[r2SCAN + transition-state theory] interstitial H in amorphous InGaZnO4 of low density (5.24 g/cm³) (remark: a learned potential made the glass; the activation energy is too high, to judge by measurements): sample-to-sample spread (σ) of the diffusion activation energy Ea, q = +1, over 100–400 °C = 0.20 eV
[DD-PBE0 + transition-state theory with r2SCAN prefactors] interstitial H in amorphous In-Ga-Zn oxide (In:Ga:Zn = 1:4:1) (remark: a learned potential made the glass; the activation energy is too high, to judge by measurements): sample-to-sample spread (σ) of the diffusion activation energy Ea, q = +1, over 100–400 °C = 0.13 eV
[HISS + transition-state theory with r2SCAN prefactors] V_O defect in amorphous In-Ga oxide, In/Ga = 3/1 (remark: a learned potential made the glass; not checked against measurements): sample-to-sample spread (σ) of the diffusion activation energy Ea, q = +2, over 100–400 °C = 0.26 eV